First-principles data

A (001) film of RuIr3Co (about 10 Å thick (on the ordered crystal's own axes), with Rh for the outermost Ir) was studied in LDA, where its N(E) within ~0.2 eV of EF equals 1.308 states/eV per atom, its spin polarization near the Fermi level equals 0.79 % and its highest spin magnetic moment among all atomic sites equals 1.117 μ_B. Within r2SCAN+rVV10, a neutral Pb-on-Se antisite (Pb(Se)) in rhombohedral Pb₃SnS₃Se [R3m, rhombohedral] (simulation box of 32 atoms) (remark: doubtful: the moment doesn't fit the electron count, so bands are partly filled on this k-mesh) is found to have a total magnetic moment per cell of 1.775 μ_B and a highest spin magnetic moment among all atomic sites of 0.434 μ_B. Within MEAM (force field), tetragonal Co₄Ni [I4/m, tetragonal] (remark: without LO-TO splitting) is found to have a highest phonon wavenumber at q = 0 (without LO–TO splitting) of 295 1/cm. Y incorporated on the Ca sublattice (Y(Ca)) in cubic calcium metasilicate perovskite (Y doping level: 7.14%) was studied in HSE06, where its computed HOMO-LUMO gap equals 0.000 eV.